| formula | space group | system | functional | computed smallest direct gap [eV] |
|---|---|---|---|---|
| Al2InAs3 | Imm2 | keeping the InAl2P3 lattice | r2SCAN | 1.701 |